Simulation summary

r2SCAN+rVV10 run on H-covered Si0.5Ge0.5(100) surface (2×1, 1 H on each dimer atom), etch step (*Ge)(*Si)Ge(OH)2 + H2O(g) → (*Ge)Ge(OH)3 + *SiH (H2O breaking the Ge-Si back bond; once the site has reacted with 1 H2O), Ge site (starting bonds O 1.79, O 1.80, Si 2.40, Ge 2.44 Å) whose 2.40 Å bond is broken, cell area 1.22 nm² (remark: one random arrangement of the alloy) finished: r(Ge–O) (newly formed bond, product) = 1.79 Å, r(Si–H) (newly formed bond, product) = 1.49 Å